Computed values

When KMn4As3 (space group P4/mmm) is calculated with r²SCAN, the density ρ is 4.55 g/cm3, the E_hull (compound itself excluded from the hull) is -38 meV/atom and the cohesion energy is 3.36 eV per atom.